Crystal  Space group  Method  Calculated band gap [eV]  observed
TiAs2S5  C2, No. 5  hybrid DFT (HSE06)  0.73  -
shcherbinaite (vanadium pentoxide)  -  hybrid DFT (HSE06)  3.42  band gap = 2.23 eV
Li2W2P3Cl  P6_3/mmc, No. 194  hybrid DFT (HSE06)  0.00  -
Cu2N2ICl  Pmn2_1, No. 31  DD-r2SCANH with spin-orbit coupling  3.47  -